NaBa3N (P63/mmc): calculated and measured properties

Lattice constant c
- calculated, r2SCAN meta-GGA: 6.931 Å
- calculated, DFT (PBEsol): 6.829 Å
- measured: 6.982 Å (hexagonal antiperovskite)